Crystal & Space group & Case & Functional & Remark & E$_f$ [eV per atom] \\
\hline
InGa$_5$P$_2$Sb$_4$ & P3m1, No. 156 & - & DFT-PBEsol & - & -0.1 \\
Ni$_2$HfSi & Pmma, No. 51 & - & DFT-PBEsol & - & -0.6 \\
Hf$_3$SnSe$_8$ & R-3m, No. 166 & - & HSE06+D3(BJ) & doubtful: it includes the strain energy of another functional's geometry & -1.2 \\
EuAgGa$_3$ & I4mm, No. 107 & - & SCAN+rVV10 & not the ground state & -0.5 \\
NaLi3H4Se4 & P2 & - & DFT-HSE06 & - & -0.7 \\
Hf$_4$Zr$_4$CN & C2/m, No. 12 & - & PET-OMat-S (machine-learned potential) & - & -0.6 \\
Ba$_2$RuCdN & P4/mmm, No. 123 & - & SevenNet-0 (machine-learned potential) & - & -0.3 \\
Be$_2$CdZnSe$_4$ & I-42m, No. 121 & - & DFT-PBEsol & - & -0.7 \\
In$_3$BN$_2$As$_2$ & Pmm2, No. 25 & - & OFR2 & - & 0.2 \\
Cs$_3$NbSe$_2$Te$_2$ & Fmm2, No. 42 & - & optB88-vdW & doubtful: it includes the strain energy of another functional's geometry & -1.1 \\
ZrSnSe$_4$ & Imm2, No. 44 & - & MS0 & doubtful: it includes the strain energy of another functional's geometry & -0.9 \\
HfZr$_2$Ni$_4$Ge$_2$Si$_2$ & Immm, No. 71 & - & PET-OMat-S (machine-learned potential) & - & -0.8 \\
Na$_2$ZrTeO$_6$ & R-3, No. 148 & - & RPA@r²SCAN & doubtful: it includes the strain energy of another functional's geometry & -2.3 \\
CaPd6Bi & Cmmm & Cmmm order & DFT-r2SCAN & - & -0.4 \\
AgAu$_2$CuIn$_2$ & P3m1, No. 156 & - & MACE-MPA-0 (machine-learned potential) & - & 0.0 \\
ordered Sr$_{0.5}$Ca$_{0.5}$InAlTe$_{4}$ & P422 & - & DFT-HSE06 & - & -0.9 \\
GeCO$_4$ & I-4, No. 82 & - & SevenNet-l3i5 (machine-learned potential) & - & -1.3 \\
In$_6$AlP$_3$As$_4$ & R3m, No. 160 & - & DFT (LDA) & doubtful: it includes the strain energy of another functional's geometry & -0.1 \\
TaNb3Pt4Si4 & Pm & - & PET-OMat-S (machine-learned potential) & - & -0.8 \\
Ni2CuAl5 & Imm2 & - & DFT-HSE06 & - & -0.3 \\
In$_3$Sn$_4$ & C2/m, No. 12 & - & DFT-r2SCAN & - & 0.1 \\
Cu$_2$HgSnS$_2$Se$_2$ & C2, No. 5 & - & DFT (LDA) & doubtful: it includes the strain energy of another functional's geometry & -0.3 \\
CsPuCO$_5$ & P6$_3$/mmc, No. 194 & - & MACE-MPA-0 (machine-learned potential) & - & -2.5 \\
Pt$_2$PdNi$_3$ & P3m1, No. 156 & - & rMS-RPBEl & doubtful: it includes the strain energy of another functional's geometry & 0.0 \\